Compound & Space group & System & Method & Remark & Result \\
\hline
Ge_Co defect 0.9 Å beneath the Co/Si-terminated (100) surface of CoSi & - & Ge displaced from the lattice site after relaxation & BEEF-vdW on rescaled rev-vdW-DF2 geometries & the same calculation in rev-vdW-DF2 missed its lab check on pure metals & energy of the impurity at this site relative to the same kind of site 4.3 Å deep (negative means more stable here) -2.78 eV \\
SiC & F-43m & C on Si's site at the intrinsic stacking fault on (111), charge 0 & r2SCAN (VASP) & not checked against measurements & segregation energy at the site closest to the fault plane (negative = bound) 0.021 eV; segregation energy at the lowest-energy site near the fault (negative = bound) -0.014 eV; change in the fault energy per 1% of sites (of the Si sites, estimated for a dilute random solution) -0.5 mJ/m² \\
gallium antimonide (GaSb) & F-43m & substitutional Mg on the Ga sublattice at an anti-phase boundary on (110), defect charge of -1 & PBEsol on rescaled r2SCAN geometries (VASP) & not checked against measurements & segregation energy at the site closest to the fault plane (negative = bound) 0.393 eV; segregation energy at the lowest-energy site near the fault (negative = bound) -0.033 eV \\
ruthenium (Ru) & P6_3/mmc & Ni_Ru at the (10-11) CTB & RPBE on r2SCAN geometries & not checked against measurements & segregation energy at the smaller site in the fault plane (negative = bound) -0.364 eV \\